Simulation summary

crystal & symmetry & theory & remark & mixing energy relative to LaCuGa$_{3}$ and LaCuAl$_{3}$ in the I4mm structure [meV atom⁻¹] \\
\hline
La$_{2}$Cu$_{2}$Al$_{5}$Ga intermetallic & No. 38 & optB88-vdW & doubtful: it includes the strain energy of another functional's geometry & -19.16 \\